First-principles data

Q: What does transition-state theory on optB88-vdW//r2SCAN+rVV10 give for the reaction O-H* + Hf(OiPr)4 → O-Hf(OiPr)3* + iPrOH (Hf(OiPr)4 = tetraisopropoxohafnium) on wurtzite CoO(0001) with 5.7 bridging OH per nm² (a model of cobalt's native oxide) (1.40 nm² cell, gas at 10 Pa) (remark: r2SCAN+rVV10 missed its lab check on sticking probabilities; includes a rearrangement of the surface; this method nearly closes the oxide's gap)?
A: The Arrhenius activation energy E_a with the adsorbed state as initial state, T = 250 °C is 0.38 eV and the base-10 logarithm of the unimolecular rate constant from the adsorbed state in s⁻¹ at 250 °C is 9.5.

Q: What does transition-state theory on rev-vdW-DF2//r2SCAN+rVV10 give for the reaction imidazole → C3H3N2* + H* (by C-H scission, on the surface's metal atoms) on bare TiN(100) (1.16 nm² cell, gas at 10 Pa) (remark: this method missed its lab check on sticking probabilities; its electronic state is in doubt)?
A: The Arrhenius activation energy E_a with the adsorbed state as initial state, T = 250 °C is 1.00 eV, the base-10 logarithm of the unimolecular rate constant from the adsorbed state in s⁻¹ at 250 °C is 2.9, the log10(k_−1/s⁻¹) for the reverse step at 250 °C is 6.2 and the log10 of the fraction of impinging molecules that react at 250 °C is -5.0.